First-principles data

Q: What does ωB97M-V/SMD//B3LYP-D4 give for the aqueous cleavage of the Si-N bond of Si(OSiH3)2(NH2)-NHSiH3 (a cluster model of silicon oxynitride) by water (helped by H3PO4) (3 further explicit waters, etchant at 1 mol/L, associative path) (remark: this method missed its lab check)?
A: The relative electronic energy of the pre-reactive complex (separated reactants set to zero) is -56.2 kJ/mol, the electronic energy of the first transition state (Si-O bond formation) relative to the separated reactants is -62.6 kJ/mol, the relative electronic energy of the first intermediate (adduct, separated reactants = 0) is -107.9 kJ/mol, the electronic energy of TS2 (H transfer) relative to the separated reactants is -60.0 kJ/mol, the INT2 (adduct) electronic energy relative to infinitely separated reactants is -101.6 kJ/mol and the electronic energy of TS3 (Si–O bond formation) relative to separated reactants is -78.3 kJ/mol.

Task: estimate the ωB97M-V/SMD//B3LYP-D4 result for the aqueous cleavage of the Hf-O bond of Hf(OH)3-OY(OH)2(H2O) (a cluster model of doped or mixed HfO2) by water (3 further explicit waters, in pure water, hydrolysis) (remark: this method missed its lab check; includes the metal's uptake of water; the metal may hold too few waters; forms with a further bridge, which can be much lower, were left out).
Answer: relative electronic energy of the pre-reactive complex (separated reactants set to zero) -165.2 kJ/mol, classical barrier height for Hf–O bond rupture relative to separated reactants -113.0 kJ/mol and ΔE_elec of the product complex vs. separated reactants -122.7 kJ/mol

Task: estimate the ωB97M-V/SMD//B3LYP-D4 result for the aqueous cleavage of the Si-O bond of SiH-O at a corner of the cage Si4O6, whose other corners bear H (a cluster model of hydrogen silsesquioxane) by acid hydrolysis with H3O⁺ (explicit solvation by 3 further H2O, 1 mol dm⁻³ etchant, by an associative mechanism) (remark: this method missed its lab check; probably too high, as the hydronium must stay beside the bond).
Answer: relative electronic energy of the pre-reactive complex (separated reactants set to zero) -25.7 kJ/mol, electronic energy of the first transition state (Si-O bond formation) relative to the separated reactants -7.8 kJ/mol, electronic energy of the adduct intermediate relative to the separated reactants -8.4 kJ/mol, ΔE‡_elec (separated reactants → TS2, Si–O bond rupture, 2 × H transfer) 3.3 kJ/mol and ΔE_elec of the product complex vs. separated reactants -85.8 kJ/mol

Task: estimate the ωB97M-V/SMD//B3LYP-D4 result for the splitting of the silicon model compound Si(OH)F2-SiH3 at the Si-Si bond by HF in water (explicit solvation by 3 further H2O, 1 mol dm⁻³ etchant, by an associative mechanism) (remark: this method missed its lab check).
Answer: relative electronic energy of the pre-reactive complex (separated reactants set to zero) -29.9 kJ/mol, ΔEel(separated reactants → TS1, Si–F formation + 2 H transfers) -20.8 kJ/mol, relative electronic energy of the first intermediate (adduct, separated reactants = 0) -49.5 kJ/mol, electronic energy of TS2 (Si–Si bond cleavage) relative to separated reactants 42.6 kJ/mol, ΔE_elec of INT2 (bond broken, new group on the center) vs. separated reactants 31.4 kJ/mol and electronic energy of TS3 (3 H transfers) relative to the separated reactants 33.8 kJ/mol

Task: estimate the ωB97M-V/SMD//B3LYP-D4 result for Si-Si oxidation in SiH(SiH3)2-SiH3 (Si cluster model) by aqueous H2O2 + HCl (one-step oxidation by 1 molar preassociated etchant with 3 added explicit waters) (remark: this method missed its lab check).
Answer: relative electronic energy of the pre-reactive complex (separated reactants set to zero) -17.6 kJ/mol, electronic energy of the transition state relative to the separated reactants (2 Si-O bonds form, Si-Si breaks, O-O breaks and H transfer) 92.5 kJ/mol and ΔE_elec of the product complex vs. separated reactants -516.6 kJ/mol

Task: estimate the ωB97M-V/SMD//B3LYP-D4 result for Si-N bond breaking by H2O (H3PO4-assisted, aqueous, Si3N4 cluster model Si(NHSiH3)2(OH)-NHSiH3) (explicit solvation by 3 further H2O, 1 mol dm⁻³ etchant, by an associative mechanism) (remark: this method missed its lab check).
Answer: relative electronic energy of the pre-reactive complex (separated reactants set to zero) -38.7 kJ/mol, electronic energy of the first transition state (Si-O bond formation) relative to the separated reactants -34.6 kJ/mol, relative electronic energy of the first intermediate (adduct, separated reactants = 0) -69.8 kJ/mol, electronic energy of TS2 (H transfer) relative to the separated reactants -53.7 kJ/mol, INT2 (adduct) electronic energy relative to infinitely separated reactants -77.6 kJ/mol and electronic energy of TS3 (Si–O bond formation) relative to separated reactants -36.9 kJ/mol

Task: estimate the ωB97M-V/SMD//B3LYP-D4 result for the aqueous cleavage of the Si-O bond of Si(OH)2-O in the ring Si(OH)2O(SiH2O)4 (a cluster model of SiO2) by HF2⁻ (explicit solvation by 3 further H2O, 1 mol dm⁻³ etchant, by an associative mechanism) (remark: this method missed its lab check).
Answer: relative electronic energy of the pre-reactive complex (separated reactants set to zero) -60.7 kJ/mol, electronic energy of the first transition state (Si-F bond formation) relative to the separated reactants -45.1 kJ/mol, relative electronic energy of the first intermediate (adduct, separated reactants = 0) -56.0 kJ/mol, ΔE_elec of transition state TS2 (2-fold H transfer) vs. separated reactants -29.9 kJ/mol, INT2 (adduct) electronic energy relative to infinitely separated reactants -44.2 kJ/mol and electronic energy of the third transition state (Si–O bond breaking) with respect to the separated reactants -40.0 kJ/mol

Task: estimate the ωB97M-V/SMD//B3LYP-D4 result for the aqueous oxidation of the Ge-H bond of GeH(GeH3)2-H (a cluster model of germanium) by H2O2 with H3O⁺ (3 further explicit waters, etchant at 1 mol/L, its parts already together, one-step oxidation) (remark: this method missed its lab check).
Answer: relative electronic energy of the pre-reactive complex (separated reactants set to zero) -26.2 kJ/mol, electronic energy of the transition state relative to the separated reactants (Ge-O forms, H-O forms, Ge-H breaks, O-O breaks and H transfer) 79.5 kJ/mol and ΔE_elec of the product complex vs. separated reactants -413.0 kJ/mol

Task: estimate the ωB97M-V/SMD//B3LYP-D4 result for the aqueous reaction Si(NH2)2NH(SiH2NH)2 (ring cluster model of silicon nitride) + HF with Si–N cleavage at Si(NH2)2-NH (explicit solvation by 3 further H2O, 1 mol dm⁻³ etchant, by an associative mechanism) (remark: this method missed its lab check).
Answer: relative electronic energy of the pre-reactive complex (separated reactants set to zero) -65.9 kJ/mol, electronic energy of the first transition state (Si-F bond formation) relative to the separated reactants -47.7 kJ/mol, relative electronic energy of the first intermediate (adduct, separated reactants = 0) -106.0 kJ/mol, electronic energy of TS2 (H transfer) relative to the separated reactants -56.0 kJ/mol, INT2 (adduct) electronic energy relative to infinitely separated reactants -56.0 kJ/mol and electronic energy of TS3 (H transfer) relative to the separated reactants -39.5 kJ/mol

Task: estimate the ωB97M-V/SMD//B3LYP-D4 result for the Si(NHSiH3)2F-NHSiH3 + H3PO4 reaction in water (Si–N bond breaking, silicon nitride cluster model) (explicit solvation by 3 further H2O, 1 mol dm⁻³ etchant, by an associative mechanism) (remark: this method missed its lab check).
Answer: relative electronic energy of the pre-reactive complex (separated reactants set to zero) -35.6 kJ/mol, electronic energy of the first transition state (Si-O bond formation) relative to the separated reactants -22.9 kJ/mol, relative electronic energy of the first intermediate (adduct, separated reactants = 0) -44.7 kJ/mol, electronic energy of TS2 (H transfer) relative to the separated reactants -31.9 kJ/mol, INT2 (adduct) electronic energy relative to infinitely separated reactants -80.3 kJ/mol and electronic energy change from the isolated reactants to intermediate 3 (adduct) -82.9 kJ/mol

Q: What does ωB97M-V/SMD//B3LYP-D4 give for In–O bond cleavage in In(OH)F(H2O)-OIn(OH)2(H2O) (a cluster model of In2O3) by H2O2 in aqueous solution with the reagent's O–O bond left intact (3 extra explicit H2O, [etchant] = 1 M, incoming ligand coordinates to the metal first) (remark: this method missed its lab check; includes the metal's uptake of water; the metal may hold too few waters; forms with a further bridge, which can be much lower, were left out)?
A: The relative electronic energy of the pre-reactive complex (separated reactants set to zero) is -119.7 kJ/mol, the electronic energy of the first transition state (In-O bond formation) relative to the separated reactants is -82.8 kJ/mol, the ΔE_elec(separated reactants → IM1, bond unbroken, new metal-bound group other than H2O) is -108.6 kJ/mol, the electronic energy of TS2 (H transfer) relative to the separated reactants is -100.9 kJ/mol, the electronic energy of the second intermediate (bond intact, new non-water ligand on the metal) relative to separated reactants is -123.4 kJ/mol and the electronic energy of the third transition state (In–O bond breaking with hydrogen transfer) with respect to the isolated reactants is -65.8 kJ/mol.

Q: What does ωB97M-V/SMD//B3LYP-D4 give for the aqueous cleavage of the Si-N bond of Si(NH2)3-NH2 (a cluster model of silicon nitride) by water (helped by acetic acid) (explicit solvation by 3 further H2O, 1 mol dm⁻³ etchant, by an associative mechanism) (remark: this method missed its lab check)?
A: The relative electronic energy of the pre-reactive complex (separated reactants set to zero) is -67.5 kJ/mol, the electronic energy of the first transition state (Si-O bond formation) relative to the separated reactants is -45.1 kJ/mol, the relative electronic energy of the first intermediate (adduct, separated reactants = 0) is -75.0 kJ/mol, the electronic energy of TS2 (H transfer) relative to the separated reactants is -75.6 kJ/mol, the INT2 (adduct) electronic energy relative to infinitely separated reactants is -84.4 kJ/mol and the electronic energy change from the isolated reactants to intermediate 3 (adduct) is -79.6 kJ/mol.

Task: estimate the ωB97M-V/SMD//B3LYP-D4 result for aqueous Si-H hydrolysis of the SiGe model cluster Si(GeH3)2(OH)-H by H2O (model with 3 extra explicit waters, reacting associatively in pure water) (remark: this method missed its lab check).
Answer: relative electronic energy of the pre-reactive complex (separated reactants set to zero) -36.6 kJ/mol, ΔEel(separated reactants → TS1, Si–O formation + 2 H transfers) 42.5 kJ/mol, electronic energy of the adduct intermediate relative to the separated reactants 36.7 kJ/mol, ΔE‡_elec (separated reactants → TS2, Si–H bond rupture with H transfer) 66.1 kJ/mol and ΔE_elec of the product complex vs. separated reactants -84.8 kJ/mol

Q: What does ωB97M-V/SMD//B3LYP-D4 give for the cleavage of the Si–N bond in the silicon nitride model cluster Si(NHSiH3)2F-NHSiH3 by aqueous HF2⁻ in the presence of NH4⁺ (3 more waters included explicitly, 1 mol dm⁻³ etchant with its components already associated, proceeds associatively) (remark: this method missed its lab check)?
A: The relative electronic energy of the pre-reactive complex (separated reactants set to zero) is -26.6 kJ/mol, the electronic energy of the first transition state (Si-F bond formation) relative to the separated reactants is -17.5 kJ/mol, the relative electronic energy of the first intermediate (adduct, separated reactants = 0) is -55.8 kJ/mol, the ΔE_elec of transition state TS2 (2-fold H transfer) vs. separated reactants is -38.0 kJ/mol, the INT2 (adduct) electronic energy relative to infinitely separated reactants is -80.3 kJ/mol and the electronic energy of the third transition state (Si–N bond breaking) with respect to the separated reactants is -52.3 kJ/mol.

Q: What does ωB97M-V/SMD//B3LYP-D4 give for the aqueous oxidation of the Si-Si bond of Si(OH)-Si under the dimer of a nine-atom cage cut from Si(100) and capped with H (a cluster model of silicon) by peracetic acid (3 further explicit waters, etchant at 1 mol/L, multistep oxidation) (remark: this method missed its lab check)?
A: The relative electronic energy of the pre-reactive complex (separated reactants set to zero) is -45.5 kJ/mol, the ΔEel(separated reactants → TS1, Si–O formation + 2 H transfers) is 20.0 kJ/mol, the electronic energy of the adduct intermediate relative to the separated reactants is 4.5 kJ/mol, the electronic energy of the second transition state relative to the separated reactants (Si-O forms, Si-Si breaks and O-O breaks) is 11.4 kJ/mol and the ΔE_elec of the product complex vs. separated reactants is -568.1 kJ/mol.

Q: What does ωB97M-V/SMD//B3LYP-D4 give for the aqueous cleavage of the Ga-P bond of Ga(OH)2(H2O)-PH2 (a cluster model of GaP) by HF2⁻ (3 further explicit waters, etchant at 1 mol/L, a path on which the metal first binds the new group) (remark: this method missed its lab check; includes the metal's uptake of water; the metal may hold too few waters)?
A: The relative electronic energy of the pre-reactive complex (separated reactants set to zero) is -76.1 kJ/mol, the TS1 electronic energy relative to infinitely separated reactants (Ga-F bond forming, H transferring) is -50.1 kJ/mol, the ΔE_elec(separated reactants → IM1, bond unbroken, new metal-bound group other than H2O) is -94.1 kJ/mol, the electronic energy of TS2 (H transfer) relative to the separated reactants is -32.8 kJ/mol, the electronic energy of the second intermediate (bond intact, new non-water ligand on the metal) relative to separated reactants is -73.6 kJ/mol and the electronic energy of the third transition state (Ga–P bond breaking) with respect to the separated reactants is -75.9 kJ/mol.

Q: What does ωB97M-V/SMD//B3LYP-D4 give for the attack of aqueous HF on native silicon oxide (modeled by the Si(OSiH3)2(SiH3)-H cluster) with rupture of the Si–H bond (explicit solvation by 3 further H2O, 1 mol dm⁻³ etchant, by an associative mechanism) (remark: this method missed its lab check)?
A: The relative electronic energy of the pre-reactive complex (separated reactants set to zero) is -22.5 kJ/mol, the ΔEel(separated reactants → TS1, Si–F formation + 2 H transfers) is -10.3 kJ/mol, the electronic energy of the adduct intermediate relative to the separated reactants is -14.8 kJ/mol, the ΔE‡_elec (separated reactants → TS2, Si–H bond rupture with H transfer) is 18.6 kJ/mol and the ΔE_elec of the product complex vs. separated reactants is -115.6 kJ/mol.

Q: What does ωB97M-V/SMD//B3LYP-D4 give for B–N bond cleavage in B(OH)2-NHSiH3 (a cluster model of SiBN) by HF together with H3O⁺ in aqueous solution (3 more waters included explicitly, 1 mol dm⁻³ etchant with its components already associated, proceeds associatively) (remark: this method missed its lab check)?
A: The relative electronic energy of the pre-reactive complex (separated reactants set to zero) is -37.2 kJ/mol, the TS1 electronic energy relative to infinitely separated reactants (B-F bond forming, H transferring) is -35.3 kJ/mol, the electronic energy of the adduct intermediate relative to the separated reactants is -93.0 kJ/mol, the second-step (B–N bond scission) transition-state electronic energy relative to the reactants at infinite separation is -50.4 kJ/mol and the ΔE_elec of the product complex vs. separated reactants is -96.0 kJ/mol.

Task: estimate the ωB97M-V/SMD//B3LYP-D4 result for the aqueous cleavage of the Si-C bond of SiF3-CH3 (a cluster model of a low-k organosilicate) by HF2⁻ (4 further explicit waters, etchant at 1 mol/L, associative path) (remark: this method missed its lab check).
Answer: relative electronic energy of the pre-reactive complex (separated reactants set to zero) -17.8 kJ/mol, electronic energy of the first transition state (Si-F bond formation) relative to the separated reactants -19.4 kJ/mol, relative electronic energy of the first intermediate (adduct, separated reactants = 0) -57.5 kJ/mol, electronic energy of the second transition state relative to the separated reactants (Si-F forms and H transfer) -30.8 kJ/mol, INT2 (adduct) electronic energy relative to infinitely separated reactants -44.8 kJ/mol and electronic energy of the third transition state relative to the separated reactants (Si-C breaks and 3 H transfers) 46.5 kJ/mol

Task: estimate the ωB97M-V/SMD//B3LYP-D4 result for the aqueous oxidation of the Si-Si bond of SiH(GeH3)2-SiH3 (a cluster model of SiGe) by peracetic acid (+3 explicit H2O, 1 M etchant, 1-step oxidation) (remark: this method missed its lab check).
Answer: relative electronic energy of the pre-reactive complex (separated reactants set to zero) -32.0 kJ/mol, electronic energy of the transition state relative to the separated reactants (2 Si-O bonds form, Si-Si breaks, O-O breaks and 2 H transfers) 57.8 kJ/mol and ΔE_elec of the product complex vs. separated reactants -524.7 kJ/mol

Q: What does ωB97M-V/SMD//B3LYP-D4 give for the Si–Si bond-breaking reaction between OH⁻ and Si(SiH3)(SnH3)(OH)-SiH3, a cluster model for SiGeSn, in water (explicit solvation by 3 further H2O, 1 mol dm⁻³ etchant, by an associative mechanism) (remark: this method missed its lab check)?
A: The relative electronic energy of the pre-reactive complex (separated reactants set to zero) is -81.9 kJ/mol, the TS1 electronic energy relative to infinitely separated reactants (Si-O bond forming, H transferring) is -31.7 kJ/mol, the relative electronic energy of the first intermediate (adduct, separated reactants = 0) is -51.6 kJ/mol, the electronic energy of TS2 (Si–Si bond cleavage) relative to separated reactants is -55.0 kJ/mol, the ΔE_elec of INT2 (bond broken, new group on the center) vs. separated reactants is -64.8 kJ/mol and the electronic energy of TS3 (H transfer) relative to the separated reactants is -52.2 kJ/mol.

Q: What does ωB97M-V/SMD//B3LYP-D4 give for the aqueous cleavage of the Si-O bond of Si(OH)-O at a corner of the cage Si4O6, whose other corners bear H (a cluster model of SiO2) by water (model with 3 extra explicit waters, reacting associatively in pure water) (remark: this method missed its lab check)?
A: The relative electronic energy of the pre-reactive complex (separated reactants set to zero) is -37.7 kJ/mol, the electronic energy of the first transition state (Si-O bond formation) relative to the separated reactants is -17.9 kJ/mol, the relative electronic energy of the first intermediate (adduct, separated reactants = 0) is -28.0 kJ/mol, the electronic energy of TS2 (H transfer) relative to the separated reactants is -11.6 kJ/mol, the INT2 (adduct) electronic energy relative to infinitely separated reactants is -10.6 kJ/mol and the electronic energy of the third transition state (Si–O bond breaking with hydrogen transfer) with respect to the isolated reactants is 8.1 kJ/mol.

Task: estimate the ωB97M-V/SMD//B3LYP-D4 result for the aqueous oxidation of the Si-Ge bond of SiH2(OH)-Ge(SiH3)3 (a cluster model of SiGe) by HO2⁻ (3 further explicit waters, etchant at 1 mol/L, multistep oxidation) (remark: this method missed its lab check).
Answer: relative electronic energy of the pre-reactive complex (separated reactants set to zero) -76.9 kJ/mol, electronic energy of the first transition state (Si-O bond formation) relative to the separated reactants -46.3 kJ/mol, electronic energy of the adduct intermediate relative to the separated reactants -78.4 kJ/mol, electronic energy of the second transition state relative to the separated reactants (Ge-O forms, Si-Ge breaks, O-O breaks and H transfer) -57.5 kJ/mol and ΔE_elec of the product complex vs. separated reactants -502.3 kJ/mol

Q: What does ωB97M-V/SMD//B3LYP-D4 give for the aqueous cleavage of the Si-C bond of SiF-CH2 at a corner of the cage Si4(CH2)6, whose other corners bear H (a cluster model of SiC) by water (3 further explicit waters, in pure water, associative path) (remark: this method missed its lab check)?
A: The relative electronic energy of the pre-reactive complex (separated reactants set to zero) is -24.9 kJ/mol, the electronic energy of the first transition state (Si-O bond formation) relative to the separated reactants is 74.1 kJ/mol, the relative electronic energy of the first intermediate (adduct, separated reactants = 0) is 68.9 kJ/mol, the ΔE_elec of transition state TS2 (2-fold H transfer) vs. separated reactants is 100.2 kJ/mol, the INT2 (adduct) electronic energy relative to infinitely separated reactants is 99.3 kJ/mol and the electronic energy of the third transition state (Si–C bond breaking with hydrogen transfer) with respect to the isolated reactants is 157.0 kJ/mol.

Task: estimate the ωB97M-V/SMD//B3LYP-D4 result for the breaking of the Si-N bond of the SiN_x model cluster Si(OH)F2-NHSiH3 by the HF/H3O⁺ pair in water (3 more waters included explicitly, 1 mol dm⁻³ etchant with its components already associated, proceeds associatively) (remark: this method missed its lab check).
Answer: relative electronic energy of the pre-reactive complex (separated reactants set to zero) -29.2 kJ/mol, ΔEel(separated reactants → TS1, Si–F formation + 2 H transfers) -10.7 kJ/mol, relative electronic energy of the first intermediate (adduct, separated reactants = 0) -61.0 kJ/mol, ΔE_elec of transition state TS2 (2-fold H transfer) vs. separated reactants -49.3 kJ/mol, INT2 (adduct) electronic energy relative to infinitely separated reactants -103.1 kJ/mol and ΔE_elec of the product complex vs. separated reactants -138.1 kJ/mol

Task: estimate the ωB97M-V/SMD//B3LYP-D4 result for the aqueous cleavage of the Hf-O bond of Hf(OH)3-OHf(OH)3 (a cluster model of HfO2) by NH2OH (by its O) (3 further explicit waters, etchant at 1 mol/L, a path on which the metal first binds the new group) (remark: this method missed its lab check; includes the metal's uptake of water; the metal may hold too few waters; forms with a further bridge, which can be much lower, were left out).
Answer: relative electronic energy of the pre-reactive complex (separated reactants set to zero) -177.8 kJ/mol, TS1 electronic energy relative to infinitely separated reactants (Hf-O bond forming, H transferring) -118.8 kJ/mol, ΔE_elec(separated reactants → IM1, bond unbroken, new metal-bound group other than H2O) -164.4 kJ/mol, electronic energy of TS2 (H transfer) relative to the separated reactants -140.3 kJ/mol, electronic energy of the second intermediate (bond intact, new non-water ligand on the metal) relative to separated reactants -174.1 kJ/mol and electronic energy of the third transition state (Hf–O bond breaking) with respect to the separated reactants -109.8 kJ/mol

Task: estimate the ωB97M-V/SMD//B3LYP-D4 result for the aqueous oxidation of the Ge-Ge bond of GeH2(GeH3)-GeH3 (a cluster model of germanium) by H2O2 with H3O⁺ (one-step oxidation by 1 molar preassociated etchant with 3 added explicit waters) (remark: this method missed its lab check).
Answer: relative electronic energy of the pre-reactive complex (separated reactants set to zero) -29.8 kJ/mol and ΔE_elec of the product complex vs. separated reactants -399.1 kJ/mol

Q: What does ωB97M-V/SMD//B3LYP-D4 give for Si-Si dimer bond cleavage by aqueous HF2⁻ at Si(OH)-Si in the H-terminated nine-atom Si(100) cage cluster model of silicon (explicit solvation by 3 further H2O, 1 mol dm⁻³ etchant, by an associative mechanism) (remark: this method missed its lab check)?
A: The relative electronic energy of the pre-reactive complex (separated reactants set to zero) is -46.3 kJ/mol, the ΔEel(separated reactants → TS1, Si–F formation + 2 H transfers) is -15.0 kJ/mol, the relative electronic energy of the first intermediate (adduct, separated reactants = 0) is -31.0 kJ/mol, the electronic energy of TS2 (Si–Si bond cleavage) relative to separated reactants is -26.4 kJ/mol, the ΔE_elec of INT2 (bond broken, new group on the center) vs. separated reactants is -32.5 kJ/mol and the electronic energy of TS3 (H transfer) relative to the separated reactants is -1.8 kJ/mol.

Q: What does ωB97M-V/SMD//B3LYP-D4 give for F⁻-induced Ge–Si bond scission in the SiGe model cluster Ge(SiH3)(OH)2-SiH3 in water (explicit solvation by 3 further H2O, 1 mol dm⁻³ etchant, by an associative mechanism) (remark: this method missed its lab check)?
A: The relative electronic energy of the pre-reactive complex (separated reactants set to zero) is -49.2 kJ/mol, the electronic energy of the first transition state (Ge-F bond formation) relative to the separated reactants is -28.2 kJ/mol, the relative electronic energy of the first intermediate (adduct, separated reactants = 0) is -38.2 kJ/mol, the second-step (Ge–Si bond scission) transition-state electronic energy relative to the reactants at infinite separation is 51.1 kJ/mol, the ΔE_elec of INT2 (bond broken, new group on the center) vs. separated reactants is 54.7 kJ/mol and the electronic energy of TS3 (H transfer) relative to the separated reactants is 70.9 kJ/mol.

Task: estimate the ωB97M-V/SMD//B3LYP-D4 result for the aqueous cleavage of the Zr-O bond of Zr(OH)3-OSi(OH)3 (a cluster model of a silicate of Zr) by H2O2 (keeping its O-O bond) (3 further explicit waters, etchant at 1 mol/L, a path on which the metal first binds the new group) (remark: this method missed its lab check; includes the metal's uptake of water; the metal may hold too few waters; forms with a further bridge, which can be much lower, were left out).
Answer: relative electronic energy of the pre-reactive complex (separated reactants set to zero) -95.7 kJ/mol, electronic energy of the first transition state (Zr-O bond formation) relative to the separated reactants -92.0 kJ/mol, ΔE_elec(separated reactants → IM1, bond unbroken, new metal-bound group other than H2O) -106.2 kJ/mol, ΔE_elec of transition state TS2 (3-fold H transfer) vs. separated reactants -72.5 kJ/mol, electronic energy of the second intermediate (bond intact, new non-water ligand on the metal) relative to separated reactants -137.6 kJ/mol and electronic energy of the third transition state relative to the separated reactants (Zr-O forms and 2 H transfers) -94.5 kJ/mol

Task: estimate the ωB97M-V/SMD//B3LYP-D4 result for the aqueous cleavage of the Si-O bond of Si(OSiH3)2Cl-OSiH3 (a cluster model of SiO2) by water (helped by H3PO4) (3 further explicit waters, etchant at 1 mol/L, associative path) (remark: this method missed its lab check).
Answer: relative electronic energy of the pre-reactive complex (separated reactants set to zero) -37.4 kJ/mol, electronic energy of the first transition state (Si-O bond formation) relative to the separated reactants -17.6 kJ/mol, electronic energy of TS2 (H transfer) relative to the separated reactants 9.8 kJ/mol, INT2 (adduct) electronic energy relative to infinitely separated reactants -11.5 kJ/mol, electronic energy of TS3 (2 H transfers) relative to the separated reactants -3.7 kJ/mol and electronic energy change from the isolated reactants to intermediate 3 (adduct) -15.2 kJ/mol

Task: estimate the ωB97M-V/SMD//B3LYP-D4 result for the aqueous cleavage of the Si-Si bond of Si(OH)3-SiH3 (a cluster model of silicon) by F⁻ (2 further explicit waters, etchant at 1 mol/L, associative path) (remark: this method missed its lab check).
Answer: relative electronic energy of the pre-reactive complex (separated reactants set to zero) -65.9 kJ/mol, electronic energy of the first transition state (Si-F bond formation) relative to the separated reactants -39.9 kJ/mol, relative electronic energy of the first intermediate (adduct, separated reactants = 0) -58.4 kJ/mol, electronic energy of TS2 (Si–Si bond cleavage) relative to separated reactants -27.5 kJ/mol, ΔE_elec of INT2 (bond broken, new group on the center) vs. separated reactants -51.3 kJ/mol and electronic energy of TS3 (H transfer) relative to the separated reactants -39.8 kJ/mol